Experiment gives Fe5Si3 (P63/mcm) a density of 6.46 g/cm³ (Mn5Si3 type). With r2SCAN, we obtain for eta-Fe$_{5}$Si$_{3}$ a theoretical density of 6.61 g/cm3, an energy relative to competing phases of 6 meV per atom, a cohesion energy of 4.91 eV atom⁻¹ and a density of states at the Fermi energy of 0.55 per eV per atom.

Calculations on Mo$_{3}$WV$_{4}$O$_{22}$ in Cc with r2SCAN yield a bulk elastic modulus of 62 GPa.